Simulation summary

the reaction CH2CN* → CH2* + CN* on Co/Si-terminated CoSi(100)
functional: rev-vdW-DF2
C-C distance in the transition state (breaking bond): 1.92 Å
magnitude of the transition state's imaginary frequency (rigid slab): 272 cm-1
net Bader charge on the adsorbate in the transition state: -1.50 e
zero-point correction to the forward barrier: -0.05 eV

decomposition of adsorbed CH<sub>3</sub>CH to adsorbed CH<sub>3</sub> and adsorbed CH on the W(110) surface
functional: rev-vdW-DF2
C-C distance in the transition state (breaking bond): 2.05 Å
magnitude of the transition state's imaginary frequency (rigid slab): 525 cm-1
net Bader charge on the adsorbate in the transition state: -0.97 e
zero-point correction to the forward barrier: -0.07 eV

C<sub>2</sub>H<sub>5</sub>(ads) → CH<sub>3</sub>(ads) + CH<sub>2</sub>(ads) on NbSi<sub>2</sub>(10-12) with Si termination
functional: rev-vdW-DF2
remark: the surface itself rearranges
C-C distance in the transition state (breaking bond): 2.16 Å
magnitude of the transition state's imaginary frequency (rigid slab): 600 cm-1
net Bader charge on the adsorbate in the transition state: -0.90 e
zero-point correction to the forward barrier: -0.11 eV

reaction cyclo[CCCHCHCH]* → CHCHCHCC* on Ni/Si-terminated NiSi(111) precovered with 13.0 Si per nm², supercell area of 1.16 nm²
functional: rev-vdW-DF2
remark: the surface itself rearranges
C-C distance in the transition state (breaking bond): 2.16 Å
magnitude of the transition state's imaginary frequency (rigid slab): 449 cm-1
net Bader charge on the adsorbate in the transition state: -2.65 e
zero-point correction to the forward barrier: -0.10 eV

decomposition of adsorbed CCHCHCHCCHCH<sub>2</sub>CO to adsorbed CH<sub>2</sub>CHCCHCHCHC and adsorbed CO on the Rh(111) surface
functional: rev-vdW-DF2
C-C distance in the transition state (breaking bond): 1.92 Å
magnitude of the transition state's imaginary frequency (rigid slab): 415 cm-1
net Bader charge on the adsorbate in the transition state: -0.90 e
zero-point correction to the forward barrier: -0.07 eV

the reaction CCCHCO* → CHCC* + CO* on Ru(10-11)
functional: rev-vdW-DF2
C-C distance in the transition state (breaking bond): 1.58 Å
magnitude of the transition state's imaginary frequency (rigid slab): 139 cm-1
net Bader charge on the adsorbate in the transition state: -0.97 e
zero-point correction to the forward barrier: -0.06 eV

the reaction CH3C* → CH3* + C* on Al-terminated RuAl(100)
functional: rev-vdW-DF2
C-C distance in the transition state (breaking bond): 2.23 Å
magnitude of the transition state's imaginary frequency (rigid slab): 359 cm-1
net Bader charge on the adsorbate in the transition state: -2.37 e
zero-point correction to the forward barrier: -0.09 eV

CCHCHCC(ads) → CCHCHC(ads) + C(ads) on Ir(211)
functional: rev-vdW-DF2
remark: the barrier may be too low, as DFT didn't follow the whole path
C-C distance in the transition state (breaking bond): 2.39 Å
magnitude of the transition state's imaginary frequency (rigid slab): 31 cm-1
net Bader charge on the adsorbate in the transition state: -0.91 e
zero-point correction to the forward barrier: -0.08 eV

decomposition of adsorbed CCCH(O)O to adsorbed HCOO and adsorbed C2 on the Mo(321) surface
functional: rev-vdW-DF2
C-C distance in the transition state (breaking bond): 2.00 Å
magnitude of the transition state's imaginary frequency (rigid slab): 262 cm-1
net Bader charge on the adsorbate in the transition state: -2.56 e
zero-point correction to the forward barrier: -0.05 eV

C<sub>2</sub>H<sub>5</sub>(ads) → CH<sub>3</sub>(ads) + CH<sub>2</sub>(ads) on Al<sub>3</sub>Ta(110) with Al termination
functional: rev-vdW-DF2
C-C distance in the transition state (breaking bond): 2.33 Å
magnitude of the transition state's imaginary frequency (rigid slab): 440 cm-1
net Bader charge on the adsorbate in the transition state: -1.30 e
zero-point correction to the forward barrier: -0.12 eV

reaction ring-C6* → chain-C6* on Al/Ni-terminated NiAl(110), chain-C6: a chain of bare carbon atoms, ring-C6: a ring of bare carbon atoms
functional: rev-vdW-DF2
C-C distance in the transition state (breaking bond): 1.98 Å
magnitude of the transition state's imaginary frequency (rigid slab): 468 cm-1
net Bader charge on the adsorbate in the transition state: -2.83 e
zero-point correction to the forward barrier: -0.08 eV

elementary step cyclo[CCCHCHCHCH]* ⟶ CCHCHCHCHC* on the Si-terminated (110) facet of Mo<sub>3</sub>Si
functional: rev-vdW-DF2
C-C distance in the transition state (breaking bond): 2.20 Å
magnitude of the transition state's imaginary frequency (rigid slab): 286 cm-1
net Bader charge on the adsorbate in the transition state: -1.74 e
zero-point correction to the forward barrier: -0.11 eV

CCN* → CN* + C* on Si-terminated NiSi<sub>2</sub>(111)
functional: rev-vdW-DF2
C-C distance in the transition state (breaking bond): 2.17 Å
magnitude of the transition state's imaginary frequency (rigid slab): 320 cm-1
net Bader charge on the adsorbate in the transition state: -2.27 e
zero-point correction to the forward barrier: -0.08 eV

CH<sub>3</sub>C dissociation into CH<sub>3</sub> and atomic C on the Al-terminated (001) surface of θ-CuAl<sub>2</sub>
functional: rev-vdW-DF2
C-C distance in the transition state (breaking bond): 2.28 Å
magnitude of the transition state's imaginary frequency (rigid slab): 379 cm-1
net Bader charge on the adsorbate in the transition state: -2.42 e
zero-point correction to the forward barrier: -0.11 eV

CHCHCHCHC* fragmentation step giving CHCHCH* + CHC* on an IrAl(110) slab with an Al/Ir mixed termination
functional: rev-vdW-DF2
C-C distance in the transition state (breaking bond): 2.12 Å
magnitude of the transition state's imaginary frequency (rigid slab): 415 cm-1
net Bader charge on the adsorbate in the transition state: -1.17 e
zero-point correction to the forward barrier: -0.10 eV

CHCCH* fragmentation step giving CHC* + CH* on a TiN(100) slab with an N/Ti mixed termination
functional: rev-vdW-DF2
C-C distance in the transition state (breaking bond): 1.99 Å
magnitude of the transition state's imaginary frequency (rigid slab): 333 cm-1
net Bader charge on the adsorbate in the transition state: -0.43 e
zero-point correction to the forward barrier: -0.02 eV

decomposition of adsorbed CF<sub>3</sub>C(O)<sub>2</sub>CHC(O)O to adsorbed CF<sub>3</sub>C(O)O and adsorbed CHC(O)O on the Cu(111) surface
functional: rev-vdW-DF2
C-C distance in the transition state (breaking bond): 2.10 Å
magnitude of the transition state's imaginary frequency (rigid slab): 344 cm-1
net Bader charge on the adsorbate in the transition state: -2.00 e
zero-point correction to the forward barrier: -0.07 eV

reaction CCCC* → 2 C2* on Si-terminated C54-TiSi2(111)
functional: rev-vdW-DF2
remark: the surface itself rearranges
C-C distance in the transition state (breaking bond): 2.18 Å
magnitude of the transition state's imaginary frequency (rigid slab): 262 cm-1
net Bader charge on the adsorbate in the transition state: -4.50 e
zero-point correction to the forward barrier: -0.07 eV

decomposition of adsorbed CHCHCCHC to adsorbed CHCCHC and adsorbed CH on the Co(0001) surface
functional: rev-vdW-DF2
C-C distance in the transition state (breaking bond): 1.97 Å
magnitude of the transition state's imaginary frequency (rigid slab): 199 cm-1
net Bader charge on the adsorbate in the transition state: -1.47 e
zero-point correction to the forward barrier: -0.08 eV

CH<sub>2</sub>C* → CH<sub>2</sub>* + C* on Al-terminated Al<sub>3</sub>Ti(110)
functional: rev-vdW-DF2
remark: the saddle has no imaginary mode on a rigid slab
C-C distance in the transition state (breaking bond): 2.38 Å
net Bader charge on the adsorbate in the transition state: -3.22 e
zero-point correction to the forward barrier: -0.11 eV

the reaction CH2CHCH* → C2H2* + CH2* on Si-terminated MnP-type RhSi(011) (axes b < a < c)
functional: rev-vdW-DF2
C-C distance in the transition state (breaking bond): 2.23 Å
magnitude of the transition state's imaginary frequency (rigid slab): 320 cm-1
net Bader charge on the adsorbate in the transition state: -1.59 e
zero-point correction to the forward barrier: -0.11 eV

CH<sub>2</sub>CHCH<sub>2</sub>* → CH<sub>2</sub>CH* + CH<sub>2</sub>* on Si-terminated PtSi(011) (b < a < c)
functional: rev-vdW-DF2
C-C distance in the transition state (breaking bond): 2.19 Å
magnitude of the transition state's imaginary frequency (rigid slab): 458 cm-1
net Bader charge on the adsorbate in the transition state: -1.25 e
zero-point correction to the forward barrier: -0.12 eV

CH<sub>3</sub>C(C)CH* fragmentation step giving CH<sub>3</sub>CC* + CH* on an Al<sub>3</sub>Sc(111) slab with an Al/Sc mixed termination
functional: rev-vdW-DF2
C-C distance in the transition state (breaking bond): 2.27 Å
magnitude of the transition state's imaginary frequency (rigid slab): 92 cm-1
net Bader charge on the adsorbate in the transition state: -2.83 e
zero-point correction to the forward barrier: -0.06 eV

CH<sub>3</sub>C(CH<sub>2</sub>)N(ads) → CH<sub>3</sub>CN(ads) + CH<sub>2</sub>(ads) on CoSi<sub>2</sub>(111) with Si termination
functional: rev-vdW-DF2
C-C distance in the transition state (breaking bond): 2.05 Å
magnitude of the transition state's imaginary frequency (rigid slab): 323 cm-1
net Bader charge on the adsorbate in the transition state: -1.75 e
zero-point correction to the forward barrier: -0.10 eV